Computed values

1. NpAsS (P4/nmm, No. 129), (100) face, 9.5 Å film: DFT (PBEsol) electron work function 3.85 eV
2. Zr2TiNbN4 (P4mm, No. 99), substitutional carbon on the nitrogen site (next to 4 Nb, 1 Ti and 1 Zr), 1 in 16: DFT (r2SCAN) (remark: doubtful) substitution energy E_sub 0.83 eV
3. Ga2B3P5 (Cm, No. 8): DFT (PBEsol) hole conductivity effective mass (directional harmonic mean) 0.280 mₑ, median of the optical transition energies 4.952 eV
4. B8PAs6Sb (Cm, No. 8), neutral arsenic monovacancy (site 4 of 6), 32-atom cell, from the pure elements: MS-PBEl (remark: doubtful: it includes the strain energy of another functional's geometry) formation enthalpy 5.65 eV
5. Cu3SbSe4 (I-42m), Mo substituting for Sb, 1 in 4: BEEF-vdW (remark: doubtful: the average over energy may be far from the value at the Fermi level itself, and can even change the other way) electronic DOS in a window of about ±0.4 eV centered on the Fermi energy 0.419 states/eV per atom
6. Ba5AuAg4 (P4/mmm, No. 123): HISS electronic DOS in a window of about ±0.2 eV centered on the Fermi energy 0.762 states/eV per atom
7. Cu3Zn (Pm-3m), Li substituting for Cu, 1 in 24: BEEF-vdW electronic DOS in a window of about ±0.4 eV centered on the Fermi energy 0.272 states/eV per atom
8. 1T-HfSe2 (P-3m1): MVS calculated width of the largest electronic gap close to EF 1.173 eV, calculated HOMO-LUMO gap 1.173 eV; vs expt.: band gap 1.1 eV
9. La2FeZnC (P4/mmm, No. 123), substitutional nickel on the zinc site, 1 in 6: HISS (remark: doubtful: the cells may be in different spin or electronic states, so their differences needn't come from the stated change) electronic DOS in a window of about ±0.4 eV centered on the Fermi energy 0.510 states/eV per atom
10. CaAgZnSi2 (I-4m2, No. 119), neutral silicon antisite on the zinc site, 25-atom cell, from the pure elements: hybrid DFT (HSE06) (remark: doubtful: it includes the strain energy of another functional's geometry) formation enthalpy 1.15 eV
11. TiMoAl4 (I-4m2, No. 119): hybrid DFT (HSE06) electronic DOS in a window of about ±0.4 eV centered on the Fermi energy 0.350 states/eV per atom
12. MgNb2S4 (Pnnm, No. 58), (001) face, 8.4 Å film: r²SCAN+rVV10 specific surface energy 1.80 J/m2
13. TiCrC (R3m), neutral Cr vacancy, 36-atom cell: DFT (r2SCAN) mean outward relaxation of the nearest neighbours around the defect -0.042 Å, largest displacement of a host atom 0.282 Å
14. K3Ta2FeO9 (P-3m1, No. 164), neutral oxygen monovacancy (next to 1 Fe and 1 Ta), 30-atom cell, from the pure elements: hybrid DFT (HSE06) (remark: doubtful: it includes the strain energy of another functional's geometry) formation enthalpy -0.91 eV
15. MnFe5Al6 (Cmmm), (010) surface, 18.2 Å film: DFT (r2SCAN) (remark: doubtful) electron work function 4.53 eV
16. Co3Sn4 (R-3m), neutral Sn vacancy (6-fold site), 28-atom cell: DFT (r2SCAN) electronic DOS in a window of about ±0.4 eV centered on the Fermi energy 0.649 states/eV per atom, spin polarization near the Fermi level -35.19 %, net spin magnetisation per cell 10.72 μ_B, largest local magnetic moment (spin contribution) 1.506 μ_B